GaN (gallium mononitride), substitutional Na on the Ga site (Na_Ga), +1 charge state, S = 3/2, near-C3v symmetry / PBEsol on HSE06 geometries / net spin on all the Ga atoms 0.00 electrons / net spin on all the N atoms 2.94 electrons / net spin on all the Na atoms 0.05 electrons
InGaZnO4 (indium gallium zinc oxide) (P2/m), Zn monovacancy (V_Zn), ordered Ga/Zn rows, net charge -1, S = 1/2 spin state, roughly Cs-symmetric / r2SCAN on HSE06 geometries (remark: this charge is never the stable one) / net spin on all the Ga atoms -0.01 electrons / net spin on all the In atoms -0.02 electrons / net spin on all the O atoms 1.00 electrons / net spin on all the Zn atoms 0.02 electrons